FeNiSi4 (space group P4/mmm), (101)-oriented surface, slab: large
functional: r2SCAN
hydrogen adsorption energy calculated with the r²SCAN functional: -0.59 eV

ZrSi (space group I4_1/amd), slab: large
functional: r2SCAN
hydrogen adsorption energy calculated with the r²SCAN functional: -0.40 eV
nitrogen adsorption energy calculated with the r²SCAN functional: -1.26 eV
difference in adsorption energies (H minus N) at the r²SCAN level: 0.86 eV

Cu4Te2SeCl (space group I-42m), (112)-oriented surface, slab: large
functional: r2SCAN
hydrogen adsorption energy calculated with the r²SCAN functional: -0.29 eV
ΔE_ads(OOH) at the r²SCAN level: 4.22 eV
E_ads(H) − E_ads(OOH) (r²SCAN): -4.51 eV

Pd5Be4P (space group P4/mmm), (001) surface
functional: r2SCAN
hydrogen adsorption energy calculated with the r²SCAN functional: -0.41 eV
sulfur adsorption energy calculated with the r²SCAN functional: -0.62 eV
difference in adsorption energies (H minus S) at the r²SCAN level: 0.21 eV

rock-salt MnN (space group Fm-3m), (100)-oriented surface, slab: large
functional: r2SCAN
hydrogen adsorption energy calculated with the r²SCAN functional: -0.24 eV
sulfur adsorption energy calculated with the r²SCAN functional: 0.44 eV
difference in adsorption energies (H minus S) at the r²SCAN level: -0.68 eV

Pd9B2 (space group P-31m), (0001)-oriented surface, slab: large
functional: r2SCAN
hydrogen adsorption energy calculated with the r²SCAN functional: -0.77 eV
oxygen adsorption energy calculated with the r²SCAN functional: 1.05 eV
difference in adsorption energies (H minus O) at the r²SCAN level: -1.83 eV

PtSiSb (space group Pbca), (001)-oriented surface, slab: large
functional: r2SCAN
hydrogen adsorption energy calculated with the r²SCAN functional: -0.09 eV
ΔE_ads(CO) at the r²SCAN level: -0.91 eV
E_ads(H) − E_ads(CO) (r²SCAN): 0.82 eV

YNi4In (space group F-43m), (100) surface
functional: r2SCAN
hydrogen adsorption energy calculated with the r²SCAN functional: -0.69 eV
ΔE_ads(NH2) at the r²SCAN level: -0.85 eV
E_ads(H) − E_ads(NH2) (r²SCAN): 0.16 eV